Calculated properties

| compound | symmetry | case | theory | net moment change per monovacancy (ΔM_vac) [Bohr magnetons] |
|---|---|---|---|---|
| Pd3NiSi4 | P21/m | neutral V_Ni | r²SCAN | 0.00 |